MgMn4Si8O22 in No. 1 was studied in r2SCAN+U, where its electron effective mass equals 11.00 m_e.

Within HSE06, Ni7(TeO3)6Cl2 in No. 148 is found to have a computed direct band gap of 4.42 eV and a computed E_gap with SO coupling of 4.30 eV.

Within r2SCAN, CaY3Pt4 in No. 139 is found to have a Ca 3d contribution to N(E_F) in states per eV per Ca atom of 0.25, an Y 4d contribution to N(E_F) in states per eV per Y atom of 0.52 and a Pt 5d contribution to N(E_F) in states per eV per Pt atom of 0.17.

Ba5SrAu4 in C2/m was studied in r2SCAN, where its density of states at the Fermi level equals 0.65 per eV per atom.

rubidium tetrafluoroferrate(III) in No. 127 was studied in r2SCAN+U shifted to the HSE06 gap, where its real part of the refractive index at 589 nm with the electric field perpendicular to c equals 1.53 and its RI at 589 nm (along c) equals 1.55.

Within r2SCAN, Ba2RhAu3In4 in P-4m2 is found to have an unscreened Drude plasma energy of 4.23 eV, a minimum principal-axis bare plasma energy ħω_p,min of 2.89 eV, a lowest plasmon energy of 10.02 eV, a −ε_1/ε_2 at 633 nm of 0.69, a solar energy absorption of an opaque layer of 35 % and a fraction of daylight transmitted by a 10-nm-thick film of 34 %.

MgCr2V2S8 in Imm2 was studied in r2SCAN, where its J_s equals 0.38 T.

Within r2SCAN, La6Ti2O5S8 in P21/m is found to have a nearest-neighbour Ti–O distance of 1.83 angstrom, a nearest-neighbour Ti–S distance of 2.31 angstrom, a nearest-neighbour La–O distance of 2.44 angstrom and a nearest-neighbour La–S distance of 2.78 angstrom.

RbSrInTe3 in No. 63 was studied in r2SCAN+rVV10, where its average Bader charge of Rb equals 0.81 e, its average Bader charge of Sr equals 1.48 e, its average Bader charge of In equals 0.73 e and its average Bader charge of Te equals -1.00 e.

Within r2SCAN, lanthanum titanium oxynitride in No. 24 is found to have a band gap pressure coefficient of 3.6 meV/GPa, a computed bandgap volume deformation potential α_V of -0.72 eV, a computed rate of change of the minimum vertical gap with the natural logarithm of volume of -0.63 eV and a bulk modulus −V(∂P/∂V) of 199 GPa.

Within r2SCAN shifted to the HSE06 gap, BiSc(PO4)2 in No. 164 is found to have a static refractive index n(0) of 1.86, an optical permittivity ε_opt of 3.48, a refractive index at a wavelength of 589 nm of 1.90, a double refraction at long wavelengths of 0.044, a birefringence at 589 nm of 0.041 and an Abbe value of 35.

Within r2SCAN+rVV10, C10H21ClCuN3Si in P-1 is found to have a formation energy relative to the convex hull of 157 meV atom⁻¹, a cohesive energy of the solid of 4.28 eV atom⁻¹ and a calculated density of 1.59 g/cm3.

Within r2SCAN, ZrPdP in No. 189 is found to have a L* value of 72, a CIELAB a* of 0.00, a b* value of 0.00 and a chroma (C*_ab) of 1.

Within r2SCAN+rVV10, U2H2IBr3 in No. 156 is found to have an electron effective mass of 1.70 m_e.

TlAgCaF6 in P42nm was studied in r2SCAN, where its computed minimum direct band gap with spin-orbit coupling equals 1.34 eV.

Within r2SCAN, ZrAgGa in No. 189 is found to have a real part of the relative permittivity at 633 nm of 2.8 and an optical dielectric constant (imaginary part, 633 nm) of 23.

Within r2SCAN+rVV10, CuScTe2 in No. 160 is found to have a 3d orbital population per Cu atom (occupied states) of 9.8, an occupied Cu 3d band center relative to the valence band maximum of -2.95 eV, a 3d orbital population per Sc atom (occupied states) of 1.7, an occupied Sc 3d band center relative to the valence band maximum of -2.87 eV, a 5s orbital population per Te atom (occupied states) of 1.8 and an occupied Te 5s band center relative to the valence band maximum of -11.75 eV.

Within r2SCAN, TlTiVO6 in No. 102 is found to have an average Bader charge of Tl of 1.72 e, an average Bader charge of Ti of 2.36 e, an average Bader charge of V of 2.40 e and an average Bader charge of O of -1.08 e.

Within r2SCAN, Zr3Cu4Zn2 in No. 164 is found to have an unscreened Drude plasma energy of 2.90 eV, a minimum principal-axis bare plasma energy ħω_p,min of 2.78 eV, a lowest plasmon energy of 14.45 eV, a −ε_1/ε_2 at 633 nm of 0.08, a solar energy absorption of an opaque layer of 44 % and a fraction of daylight transmitted by a 10-nm-thick film of 29 %.

Y5GaS4 in No. 87 was studied in r2SCAN, where its ρλ product along the least favorable axis equals 25.3 ×10⁻¹⁶ Ω m².

ZrVMn in Amm2 was studied in r2SCAN, where its density of states at the Fermi level equals 0.97 per eV per atom.

Rb2HgTcCl6 in C2/m was studied in r2SCAN+rVV10, where its electron effective mass along b equals 1.5 m_e and its electron effective mass at 15° from c* equals 40 m_e.

Sr5V3O13 in No. 176 was studied in r2SCAN, where its effective mass of holes in the a–b plane equals 9.4 m_e.

Within r2SCAN, Ba4RhSb in No. 15 is found to have a 5p orbital population per Sb atom (occupied states) of 4.9 and a band center ε_5p − E_F of occupied Sb states of -2.20 eV.